Computed values

Q: What does r2SCAN+rVV10 give for Ru$_3$Ti$_3$AsP$_2$(011) surface [Pnma]?
A: The surface formation energy is 2.16 J/m^2.

Q: What does r2SCAN+rVV10 give for the (11-20) surface of NOF3 [R3m]?
A: The surface formation energy is 0.07 J/m^2.

Q: What does r2SCAN+rVV10 give for BiCa$_6$S$_2$ClF$_{10}$(001) surface [I4mm]?
A: The surface formation energy is 0.22 J/m^2.

Q: What does r2SCAN+rVV10 give for HgMg$_3$Te$_4$(101) surface [I$\bar{4}$2m]?
A: The surface formation energy is 0.52 J/m^2.

Q: What does r2SCAN give for the (311) surface of zinc-blende GaAs [F-43m]?
A: The surface formation energy is 0.90 J/m^2.
In the lab, GaAs (F-43m) shows a surface energy of 0.76 J/m² (single crystal, (110) face, double cantilever beam).

Task: estimate the r2SCAN+rVV10 result for Bi$_8$Ir$_3$Rh$_4$NiHf$_7$Lu(10$\bar{1}$1) surface [R3m] (NM calculation) (remark: may be polar).
Answer: surface formation energy 1.83 J/m^2

Q: What does r2SCAN give for Pb$_4$GaIn$_5$(211) surface [P4/m]?
A: The surface formation energy is 0.35 J/m^2.

Task: estimate the r2SCAN result for In$_3$GdO$_6$(111) surface [Ia$\bar{3}$].
Answer: surface formation energy 0.91 J/m^2

Q: What does r2SCAN+rVV10 give for C$_7$H$_{12}$(01$\bar{1}$) surface [P$\bar{1}$]?
A: The surface formation energy is 0.11 J/m^2.

Task: estimate the r2SCAN result for the (100) surface of Sc2FeCu [Fm-3m].
Answer: surface formation energy 1.60 J/m^2

Q: What does r2SCAN give for InIr$_3$B(100) surface [Pm$\bar{3}$m]?
A: The surface formation energy is 1.75 J/m^2.

Q: What does r2SCAN give for the (01-18) surface of Cu3Si2 [R-3m]?
A: The surface formation energy is 1.05 J/m^2.

Q: What does r2SCAN give for the (103) surface of HgZnSi2P4 [I-4] (remark: may be polar)?
A: The surface formation energy is 0.92 J/m^2.

Task: estimate the r2SCAN+rVV10 result for CdTe$_2$(011) surface [Pnnm] (remark: perhaps lowered by a distortion).
Answer: surface formation energy 0.38 J/m^2

Task: estimate the r2SCAN result for IrCo$_3$Ge$_3$Sb$_6$Te$_3$(21$\bar{3}$1) surface [R$\bar{3}$] (NM calculation) (remark: may be polar).
Answer: surface formation energy 0.97 J/m^2

Q: What does PBEsol give for the (211) surface of Ta6InSb [Pm-3]?
A: The surface formation energy is 2.11 J/m^2.